Calculated properties

transition-state theory on r²SCAN+rVV10 run on α-cristobalite SiO2(101) with 4.9 single silanols per nm², etch step (*NH)2(*O)SiF + HF(g) + NH3(g) → (*NH)(*O)SiF2···*NH2 + NH3(g) (HF adding across the Si-N back bond, with NH3 as the proton's relay; NH in place of two of the site's O neighbours), 1.63 nm² cell (remark: this method missed its lab check on barriers; a higher saddle may lie on the way; the products lie above the transition state; the saddle covers only a later part of the step) finished: log10 of the rate coefficient in s⁻¹ for crossing the activation barrier from the adsorbed state, 25 °C = 2.5, log10 of the rate coefficient in s⁻¹ for crossing the activation barrier from the adsorbed state, 250 °C = 6.9, log10 of the rate coefficient in s⁻¹ for crossing the activation barrier from the adsorbed state, 600 °C = 9.2